According to HSE06 hybrid DFT, a (101)-oriented surface of intermetallic Mg<sub>2</sub>PdSn<sub>2</sub> (No. 141) (9.1 Å film) (remark: doubtful: it includes the strain energy of another functional's geometry) has a surface formation energy of 0.65 J m⁻². According to EAM (force field), the (11-20) surface of PtAgCu5Al (R3m) (6.2 Å film) has a surface formation energy of 1.47 J m⁻². According to rMS-RPBEl, a (001)-oriented surface of tungsten vanadium oxide (WVO<sub>4</sub>) (No. 113) (11.1 Å film) (remark: doubtful: it includes the strain energy of another functional's geometry) has a surface formation energy of 0.87 J m⁻². At the HSE06 hybrid DFT level, a (11-20)-oriented surface of La<sub>3</sub>N<sub>2</sub>S (No. 164) (3.8 Å film) (remark: doubtful: it includes the strain energy of another functional's geometry) shows a surface formation energy of 0.74 J m⁻².